{"formula": "a free-standing (100) film of 5 cation layers cut from antipolar orthorhombic (Pbca) HfO2", "case": "indexed on a 10.0 × 5.2 × 5.0 Å cell, bare", "xc": "r2SCAN+rVV10", "remark": "not checked against measurements", "mean cation Bader charge in cation layer 1 (counted from the face with the higher vacuum level) [e]": 2.57, "mean cation Bader charge in cation layer 2 (counted from the face with the higher vacuum level) [e]": 2.65, "mean cation Bader charge in cation layer 3 (counted from the face with the higher vacuum level) [e]": 2.66, "mean cation Bader charge in cation layer 4 (counted from the face with the higher vacuum level) [e]": 2.64, "mean cation Bader charge in cation layer 5 (counted from the face with the higher vacuum level) [e]": 2.59}
{"formula": "a free-standing (111) film of 5 cation layers cut from polar orthorhombic (Pca21) ZrO2", "case": "polar axis c, with 3 H2O taken up on each face and 1 × (H⁺ taken off on the positive face and H⁺ added on the negative face) per 46 Å² cell", "xc": "r2SCAN+rVV10", "remark": "not checked against measurements", "mean cation Bader charge in cation layer 1 (counted from the polarization's positive face) [e]": 2.67, "mean cation Bader charge in cation layer 2 (counted from the polarization's positive face) [e]": 2.68, "mean cation Bader charge in cation layer 3 (counted from the polarization's positive face) [e]": 2.68, "mean cation Bader charge in cation layer 4 (counted from the polarization's positive face) [e]": 2.68, "mean cation Bader charge in cation layer 5 (counted from the polarization's positive face) [e]": 2.68}
{"formula": "a free-standing (111) film of 5 cation layers cut from monoclinic (P21/c) Hf0.5Zr0.5O2", "case": "Hf and Zr in alternate planes, with 6 H2O taken up on each face per 49 Å² cell", "xc": "r2SCAN+rVV10", "remark": "not checked against measurements; some molecules are loosely bound and turn easily; sensitive to the arrangement of H", "mean cation Bader charge in cation layer 1 (counted from the face with the higher vacuum level) [e]": 2.67, "mean cation Bader charge in cation layer 2 (counted from the face with the higher vacuum level) [e]": 2.66, "mean cation Bader charge in cation layer 3 (counted from the face with the higher vacuum level) [e]": 2.66, "mean cation Bader charge in cation layer 4 (counted from the face with the higher vacuum level) [e]": 2.66, "mean cation Bader charge in cation layer 5 (counted from the face with the higher vacuum level) [e]": 2.68}